First-principles data

Calculations on AgAu3Cu2 (space group C2/m, #12) with HSEsol (remark: doubtful: the cell and its end members may not have kept one structure) yield an energy of mixing from AuCu and AuAg in the P4/mmm structure of 27.83 meV/atom.